Calculated properties

Formula & Space group & Case & Method & Remark & Result \\
\hline
monoclinic Ti$_{2}$Nb$_{2}$N$_{3}$ (titanium niobium nitride) & C2/m & - & DFT-PBEsol & - & elastic Debye temperature 653.5 K \\
tetragonal intermetallic BaZn$_{3}$Al & I4mm & - & DFT-PBEsol & - & volume 22 Å³ per atom \\
BiSb3Ge2O10 & P1 & - & DFT-PBEsol & - & transverse speed of sound in a polycrystal 2.277 km/s; elastic Debye temperature 310.2 K \\
cubic intermetallic SrLaZnIn & F$\bar{4}$3m & - & DFT-HSE06 & - & energy of formation -0.4 eV per atom \\
NbWB2 & Pmc21 & - & HISS & - & density of states within about 0.2 eV of the Fermi level 0.288 states/eV per atom \\
AuNi3 & Pm-3m & on the lattice of AuCu3 & MS-B86bl & - & theoretical band gap 0.0 eV \\
Cu3AgBr4 & P-43m & - & r2SCANh & - & theoretical band gap 1.6 eV \\
tetragonal In$_{2}$GaP$_{3}$ (indium gallium phosphide) & I$\bar{4}$m2 & - & DFT (LDA) & - & volume 23 Å³ per atom \\
cubic SnPtGe (tin platinum germanide) & F$\bar{4}$3m & - & AM05 & - & energy of formation -0.4 eV per atom \\
orthorhombic Mo$_{2}$Ti$_{2}$CN & Imm2 & - & DFT-PBEsol & - & bulk modulus 214 GPa \\
tetragonal intermetallic Mg$_{3}$Y$_{2}$Hf & P4/mmm & - & MACE-MPA-0 (machine-learned potential) & - & elastic constant C44 49.06 GPa; Poisson's ratio (Hill average) 0.271 \\
tetragonal Ba$_{2}$CaRuS$_{6}$ (barium calcium ruthenium sulfide) & I4/m & - & SevenNet-l3i5 (machine-learned potential) & - & shear modulus (Hill average) 17.18 GPa; Young's modulus (Hill average) 46.47 GPa; elastic constant C11 89.29 GPa; elastic constant C12 64.43 GPa; elastic constant C13 23.53 GPa; elastic constant C33 81.67 GPa \\
Fe3GaSb2 & P6/mmm & - & MACE-MPA-0 (machine-learned potential) & - & volume 17 Å³ per atom \\
In4PAsSb2 & I-42m & - & DFT-PBEsol & - & bulk modulus 50 GPa \\
trigonal Ba$_{2}$H$_{3}$Cl & P$\bar{3}$m1 & - & DFT-HSE06 & - & theoretical band gap 3.0 eV \\
orthorhombic GaInGe$_{2}$O$_{7}$ & Imma & - & DFT (LDA) & - & volume 10 Å³ per atom \\
rhombohedral Al$_{3}$GaBP$_{5}$ & R3m & (0001) plane strained biaxially by -2% & DD-PBE0 & - & theoretical band gap 1.6 eV \\
triclinic Au$_{2}$SbAsS$_{4}$ & P1 & - & DFT-PBEsol & - & mean distance from As to its 4 nearest neighbours 2.443 Å \\
hexagonal Ta$_{2}$HfB$_{6}$ (tantalum hafnium boride) & P6/mmm & - & SevenNet-0 (machine-learned potential) & - & lowest optical phonon at the zone centre (negative if imaginary) 104.6 cm⁻¹ \\
trigonal ZrWPtS$_{6}$ (zirconium tungsten platinum sulfide) & P3m1 & - & DFT (LDA) & - & density of states within about 0.2 eV of the Fermi level 0.205 states/eV per atom \\
tetragonal K$_{2}$MgSnS$_{4}$ (potassium magnesium tin sulfide) & I$\bar{4}$2m & - & DFT (LDA) & - & hole mass (harmonic mean over directions) 1.000 m_e \\
tetragonal Ga$_{3}$P$_{2}$As & I$\bar{4}$m2 & (001) plane strained biaxially by -2% & PBEsol on HSE06 bands + SOC & - & electron mobility at 300 K (mean over directions) 379.9 cm²/(V s); electron mobility at 300 K (in the strained plane, on average) 318.9 cm²/(V s); electron mobility at 300 K (normal to the strained plane) 501.9 cm²/(V s); hole mobility at 300 K (mean over directions) 607.0 cm²/(V s); hole mobility at 300 K (in the strained plane, on average) 670.5 cm²/(V s); hole mobility at 300 K (normal to the strained plane) 479.9 cm²/(V s) \\
ordered YAl$_{0.5}$In$_{0.5}$Br$_{4}$ & P-1 & - & DFT (LDA) & - & theoretical band gap 1.0 eV \\
rhombohedral Ba$_{3}$Sc$_{4}$O$_{9}$ (barium scandium oxide) & R$\bar{3}$ & - & GAM & doubtful & mean electron mass 0.98 electron masses \\